First-principles data

crystal & symmetry & system & method & remark & result \\
\hline
ordered Ga₀.₂Al₀.₈ & I4/mmm, no. 139 & - & DFT (r2SCAN) & - & calculated E_gap 0.0 eV \\
Ba₄SrFeRu₂O₁₂ & Fmm2, no. 42 & - & r2SCAN+U & - & largest local moment 3.04 μ_B; net magnetization 0.00 T; magnetic energy difference ΔE = E_other − EFM (lowest-energy other order) -55 meV per magnetic atom \\
ordered Hf₀.₅Zr₀.₅OS & P4mm, no. 99 & wavelength: 193 & HSE06 with independent particles & - & optical absorption coefficient at 193 nm (HSE06 bands) 132.66 per μm; ion-clamped IPA dielectric constant computed on HSE06 bands 7.71 \\
CaPb₄Te₅ & I4/mmm, no. 139 & - & r2SCAN+rVV10 & - & shear elastic modulus 27 GPa; E-modulus 67 GPa \\
Cs₂Cd₂Te₃ & C2/c, no. 15 & - & r2SCAN+rVV10 & - & net magnetization 0.0 Bohr magnetons per atom \\
LaYO2(O2) & Cm & - & DFT (r2SCAN) & - & V/N 14 Å³/atom \\
Li₅Ag(PO₄)₂ & Pm, no. 6 & gap: G0W0 & G0W0 from r2SCAN & - & calculated smallest direct gap from G₀W₀, neglecting the electron–hole interaction 6.70 eV \\
SmFeO₃ & R3c, no. 161 & - & r2SCAN+U, with HSE06's ε∞ & - & maximum zone-center phonon frequency with LO-TO splitting 689 cm^-1 \\
Sr₃AuSi₅ & P-62m, no. 189 & - & DFT (r2SCAN) & - & shear elastic modulus 48 GPa; E-modulus 117 GPa \\
ordered Rb₀.₅Li₀.₅NbSe₂ & P-3m1, no. 164 & - & r2SCAN+rVV10 & - & net magnetization 0.0 Bohr magnetons per atom \\
Li₃BiTe & P4/nmm, no. 129 & spin-orbit: if heavy & the Boltzmann equation for a metal (on r2SCAN's electron-phonon coupling, with PBEsol's spin-orbit correction) & - & phonon contribution to the electrical resistivity at room temperature at the r2SCAN level, with any spin-orbit coupling (SOC) correction included 78.45 μΩ cm; phonon-limited resistivity along the most conductive direction at room temperature 52.45 μΩ cm; resistivity anisotropy ρ_max/ρ_min 177.96; electron λ_mfp (300 K, r2SCAN, any SOC correction applied) 6.1 nm; electron transport relaxation time τtr at room temperature (Drude model, r2SCAN, incl. any SOC correction) 6.7 fs; r2SCAN resistivity of a square wire of width 8 nm at room temperature, including any spin-orbit correction 81.1 μΩ cm \\
DyBO₃ & Pnma, no. 62 & - & DFT (r2SCAN) & 4f moments left out & net magnetization 0.0 Bohr magnetons per atom \\
V2I5Br & Pmmn & - & r2SCAN+rVV10 & - & calculated E_gap 0.0 eV \\
RbFe₃Te₃ & P2₁/m, no. 11 & - & DFT (r2SCAN) & - & largest local moment 3.06 μ_B; net magnetization 0.61 T; abs(P(EF)) 32 % \\
Sr₆BiS₂ClF₁₀ & I4mm, no. 107 & - & r2SCAN+rVV10 & - & net magnetization 0.0 Bohr magnetons per atom \\
Nb₂SnB & P6₃/mmc, no. 194 & - & DFT (PBEsol) & - & V/N 16 Å³/atom \\